Calculated properties

When a substitutional Ag impurity at the In site in zinc blende InP (F-43m, no. 216) (net spin 2 μB at charge 0 and 1 μB at charge -1) is calculated with HSE06 (remark: such values missed their lab check), the emission bandwidth at 0 K for electron capture by a center of charge 0 is 0.12 eV and the emission FWHM at 0 K for hole capture in charge state -1 is 0.10 eV.

When N on O's site in hexagonal La2O3 (P-3m1) (net spin 0 μB at charge +5 and 1 μB at charge +4) is calculated with HISS (remark: an unsure charge correction; such values missed their lab check), the emission bandwidth at 0 K for electron capture by a center of charge +5 is 0.55 eV.

We ran r2SCAN on Y on Hf's site next to interstitial H in monoclinic HfO2 (P21/c) (net spin 1 μB at charge -1 and 0 μB at charge -2, in a metastable form at charge -2) (remark: one charge is never the lowest (negative U); the pair isn't bound at some charges; one charge would lose its carrier to a band; the host also self-traps holes; such values missed their lab check) and found that its emission FWHM at 0 K for hole capture in charge state -2 is 0.44 eV.

When an O vacancy in wurtzite BeO (P6₃mc, no. 186) (net spin 1 μB at charge +1 and 0 μB at charge 0) is calculated with HISS (remark: such values missed their lab check), the emission bandwidth at 0 K for electron capture by a center of charge +1 is 0.94 eV and the emission FWHM at 0 K for hole capture in charge state 0 is 1.01 eV.

When Co on Ti's site in anatase TiO2 (I41/amd) (net spin 2 μB at charge +1 and 1 μB at charge 0) is calculated with DD-r²SCAN (remark: the same atoms are lower as another defect; a lower electronic state was found; such values missed their lab check), the emission bandwidth at 0 K for electron capture by a center of charge +1 is 0.52 eV.

We ran DD-r²SCAN on a substitutional As impurity at the Ga site in cubic GaP (net spin 0 μB at charge +2 and 1 μB at charge +1) (remark: the same atoms are lower as another defect; such values missed their lab check) and found that its emission bandwidth at 0 K for electron capture by a center of charge +2 is 0.21 eV and its emission FWHM at 0 K for hole capture in charge state +1 is 0.20 eV.

We ran HISS on a defect pair of interstitial Si and a substitutional Ge impurity in diamond cubic Si (net spin 0 μB at charge +2 and 1 μB at charge +1) (remark: one charge is never the lowest (negative U); such values missed their lab check) and found that its emission FWHM at 0 K for hole capture in charge state +1 is 0.21 eV.

When a substitutional Pt impurity at the Zr site in monoclinic ZrO₂ (P2₁/c, no. 14) (net spin 0 μB at charge 0 and 1 μB at charge -1) is calculated with r2SCAN (remark: one charge is never the lowest (negative U); the host also self-traps holes; such values missed their lab check), the emission FWHM at 0 K for hole capture in charge state -1 is 0.60 eV.

We ran HISS on interstitial Si in 3C-SiC (F-43m) (net spin 1 μB at charge +3 and 2 μB at charge +2) (remark: the spin is unsure; depends on the cell's size; such values missed their lab check) and found that its emission bandwidth at 0 K for electron capture by a center of charge +3 is 0.26 eV and its emission FWHM at 0 K for hole capture in charge state +2 is 0.28 eV.

When interstitial Fe in ZB GaAs (net spin 4 μB at charge +2 and 3 μB at charge +1, in a metastable form at charge +1) is calculated with r2SCAN (remark: such values missed their lab check), the emission bandwidth at 0 K for electron capture by a center of charge +2 is 0.11 eV.

We ran HISS on a substitutional Au impurity in cubic C (Fd-3m, no. 227) (net spin 3 μB at charge 0 and 2 μB at charge -1) (remark: such values missed their lab check) and found that its emission FWHM at 0 K for hole capture in charge state -1 is 0.20 eV.

We ran r2SCAN on a substitutional Ir impurity at the Ge site in rutile GeO₂ (net spin 1 μB at charge 0 and 0 μB at charge -1) (remark: such values missed their lab check) and found that its emission FWHM at 0 K for hole capture in charge state -1 is 0.56 eV.

When a N-on-O antisite defect in orthorhombic Si₂N₂O (Cmc2₁, no. 36) (net spin 1 μB at charge 0 and 0 μB at charge -1) is calculated with HSE06 (remark: such values missed their lab check), the emission bandwidth at 0 K for electron capture by a center of charge 0 is 0.66 eV and the emission FWHM at 0 K for hole capture in charge state -1 is 0.61 eV.

When interstitial H next to interstitial N in wurtzite GaN (P63mc) (net spin 1 μB at charge +1 and 0 μB at charge 0) is calculated with HSE06 (remark: such values missed their lab check), the emission bandwidth at 0 K for electron capture by a center of charge +1 is 0.41 eV and the emission FWHM at 0 K for hole capture in charge state 0 is 0.49 eV.

We ran r2SCAN on Zr on Y's site in cubic Y2O3 (Ia-3) (on the Y site with 6 O neighbours at a mean 2.28 Å, net spin 0 μB at charge +1 and 1 μB at charge 0, in a metastable form at charge +1) (remark: the host also self-traps holes; such values missed their lab check) and found that its emission FWHM at 0 K for hole capture in charge state 0 is 0.55 eV.

We ran HISS on a substitutional Sn impurity at the Al site in alpha-Al₂O₃ (R-3c, no. 167) (net spin 1 μB at charge 0 and 0 μB at charge -1) (remark: one charge is never the lowest (negative U); such values missed their lab check) and found that its emission bandwidth at 0 K for electron capture by a center of charge 0 is 0.75 eV and its emission FWHM at 0 K for hole capture in charge state -1 is 0.71 eV.

When interstitial N in ordered Hf₀.₅Zr₀.₅O₂ (Pc, no. 7) (net spin 0 μB at charge +5 and 1 μB at charge +4, in a metastable form at charge +5) is calculated with HISS (remark: a lower electronic state was found; one charge is never the lowest (negative U); an unsure charge correction; a lower structure may be missing; such values missed their lab check), the emission bandwidth at 0 K for electron capture by a center of charge +5 is 0.53 eV.

When Rh on Mg's site in MgO (Fm-3m) (net spin 0 μB at charge +1 and 1 μB at charge 0) is calculated with HSE06 (remark: such values missed their lab check), the emission bandwidth at 0 K for electron capture by a center of charge +1 is 0.83 eV and the emission FWHM at 0 K for hole capture in charge state 0 is 0.75 eV.

When B on Si's site next to a vacancy of Si in zinc-blende SiGe (F-43m) (an ordered alloy, net spin 2 μB at charge -1 and 1 μB at charge -2) is calculated with HSE06 (remark: the spin is unsure; the pair isn't bound at some charges; such values missed their lab check), the emission bandwidth at 0 K for electron capture by a center of charge -1 is 0.05 eV and the emission FWHM at 0 K for hole capture in charge state -2 is 0.11 eV.

When a defect pair of a Si vacancy and a substitutional Zr impurity at the Si site in alpha-quartz SiO₂ (net spin 1 μB at charge -1 and 0 μB at charge -2) is calculated with r2SCAN (remark: the same atoms are lower as another defect; it has rearranged away from the named sites; such values missed their lab check), the emission bandwidth at 0 K for electron capture by a center of charge -1 is 0.68 eV and the emission FWHM at 0 K for hole capture in charge state -2 is 0.57 eV.

We ran r2SCAN on a defect pair of a Si-on-N antisite defect and a substitutional Mg impurity at the Si site in β-Si₃N₄ (on the N site with 3 Si neighbours at a mean 1.73 Å, net spin 0 μB at charge +1 and 1 μB at charge 0) (remark: such values missed their lab check) and found that its emission bandwidth at 0 K for electron capture by a center of charge +1 is 0.54 eV and its emission FWHM at 0 K for hole capture in charge state 0 is 0.52 eV.

We ran HISS on a defect pair of interstitial F and a substitutional Al impurity at the Ga site in monoclinic indium gallium zinc oxide (InGaZnO₄) (P2/m, no. 10) (with its cations ordered, net spin 1 μB at charge 0 and 0 μB at charge -1) (remark: such values missed their lab check) and found that its emission bandwidth at 0 K for electron capture by a center of charge 0 is 0.50 eV.

When a defect pair of a substitutional In impurity and a substitutional In impurity in alpha-Ge (net spin 0 μB at charge 0 and 1 μB at charge -1) is calculated with DD-r²SCAN (remark: the pair isn't bound at some charges; such values missed their lab check), the emission bandwidth at 0 K for electron capture by a center of charge 0 is 0.11 eV and the emission FWHM at 0 K for hole capture in charge state -1 is 0.08 eV.

When a substitutional Se impurity at the O site in beta-Ga₂O₃ (C2/m, no. 12) (on the O site with 3 Ga neighbours at a mean 1.91 Å, net spin 1 μB at charge +3 and 0 μB at charge +2) is calculated with HISS (remark: one charge is never the lowest (negative U); such values missed their lab check), the emission bandwidth at 0 K for electron capture by a center of charge +3 is 0.54 eV.

We ran r2SCAN on a defect pair of a N vacancy and a substitutional Ge impurity at the Al site in 2H-AlN (net spin 1 μB at charge -1 and 0 μB at charge -2, in a metastable form at charge -2) (remark: one charge is never the lowest (negative U); a lower electronic state was found; such values missed their lab check) and found that its emission FWHM at 0 K for hole capture in charge state -2 is 0.48 eV.

When a defect pair of a Zn vacancy and an O vacancy in B4 ZnO (net spin 1 μB at charge +1 and 0 μB at charge 0) is calculated with HSE06 (remark: such values missed their lab check), the emission bandwidth at 0 K for electron capture by a center of charge +1 is 0.44 eV.

We ran HSE06 on an As vacancy in c-BAs (net spin 1 μB at charge 0 and 0 μB at charge -1) (remark: the same atoms are lower as another defect; the spin is unsure; may be a broken-symmetry spin state; such values missed their lab check) and found that its emission bandwidth at 0 K for electron capture by a center of charge 0 is 0.10 eV and its emission FWHM at 0 K for hole capture in charge state -1 is 0.10 eV.

When Co on Hf's site in HfSiO4 (I41/amd) (net spin 3 μB at charge -2 and 2 μB at charge -3) is calculated with DD-r²SCAN (remark: such values missed their lab check), the emission FWHM at 0 K for hole capture in charge state -3 is 0.55 eV.

We ran DD-r²SCAN on interstitial N in bixbyite In2O3 (Ia-3) (net spin 2 μB at charge +1 and 1 μB at charge 0) (remark: the host also self-traps holes; such values missed their lab check) and found that its emission FWHM at 0 K for hole capture in charge state 0 is 0.51 eV.

When a substitutional Hg impurity at the Ti site in antiferrodistortive TiSrO₃ (net spin 1 μB at charge +1 and 0 μB at charge 0, in a metastable form at charge +1) is calculated with HISS (remark: one charge is never the lowest (negative U); depends on the cell's size; may include a distortion of the host itself; such values missed their lab check), the emission bandwidth at 0 K for electron capture by a center of charge +1 is 0.59 eV.